DFT results

With vdW-DF-cx, we obtain for WOBr$_2$I$_2$ (C2/m) a lowest zone-center optical phonon frequency (negative if imaginary) of 58.77 cm⁻¹.
With PBEsol, we obtain for LiAg2NbSe2S2 (P2) a bulk modulus K of 20 GPa.